Simulation summary

compound  system  functional  remark  result
amorphous ternary oxide containing gallium and zinc in a mole ratio of 2 to 1  O atom (of a hydroxyl; neighbours Ga at 1.84 Å (which has 4 O), Zn at 2.00 Å (4 O); H at 0.973 Å; 0.97 Å from the defect) at interstitial H (charge +1; as a hydroxyl; nearest metals Ga at 2.5 Å, Zn at 2.6 Å, Ga at 3.2 Å, Zn at 3.3 Å and Ga at 3.3 Å), spectrum broadened by 1 eV, photon energies calibrated using the experimental ZnO peak  r²SCAN with a full core hole  such values missed their lab check; a learned potential made the glass; includes a lasting rearrangement of the glass  oxygen K-edge XAS onset (0.25 Mb cross-section threshold) 533.93 eV; normalized first moment of the O K-edge XAS spectrum over 528–548 eV 539.44 eV; photon energy at the only peak of the oxygen K-edge X-ray absorption spectrum 537.6 eV
gallium(III) nitride  Ag interstitial defect, charge +2, spin 1/2, about Cs symmetry, nucleus: Ga with 4 N at 1.94 to 1.96 Å, 2.68 Å from the atom with the most spin  DD-PBE0 on HSE06 geometries  the isotropic part lacks core polarization  ⁶⁹Ga isotropic hyperfine coupling -19.6 MHz; dipolar hyperfine coupling T(⁶⁹Ga) (A∥ = A_iso + 2T) 0.34 MHz